First-principles data

MS2 run on triclinic Mg4SbAs7 (P1) finished: ΔH_f = -0.32 eV/atom